Calculated properties

Compound & Case & Method & Remark & Harmonic O-H stretch wavenumber [cm-1] & O-H bond length [Å] & Bader charge of H [e] \\
\hline
interstitial H in amorphous In-Ta oxide (In:Ta = 5:1) & charge -1, as a hydroxyl whose O is bonded to In at 2.20 Å, In at 2.26 Å, In at 2.37 Å, with the next O 2.04 Å from H & r2SCAN & a learned potential made the glass; this method's wavenumbers just missed their lab check & 3527 & 0.977 & 0.57 \\